Ba2Ga7Sn (C222), Cu substituting for Ga (site 3 of 5), 1 in 21 / DFT (PBEsol) / energy of substitution 0.4 eV
Nb2MoRu (Fm-3m), Pb_Mo, 1 out of 8 / HSE06 hybrid DFT (remark: doubtful: it includes the strain energy of another functional's geometry) / energy of substitution 3.1 eV
Al3As2Sb (P1), Sn_Al (site 4 of 6), 1 out of 12 / r2SCAN meta-GGA / energy of substitution 1.6 eV
V4C2PS (P-6m2), N substituting for C, 1 in 8 / BEEF-vdW / energy of substitution -0.6 eV
TiAl3-type Pd3In, As_In, 1 out of 8 / DFT (PBEsol) / energy of substitution 0.8 eV
YSc4In3N8 (P2/m), Lu substituting for Sc (site 2 of 2), 1 in 12 / r²SCAN+SOC / energy of substitution 0.2 eV
Cu2ZnSiO4 (C2/m), F_O (4-fold site), 1 out of 16 / HSE06 hybrid DFT (remark: doubtful: it includes the strain energy of another functional's geometry) / energy of substitution 1.2 eV
Mg2Ni3In3 (P63/mcm), Ge_In, 1 out of 12 / r²SCAN+SOC / energy of substitution -0.1 eV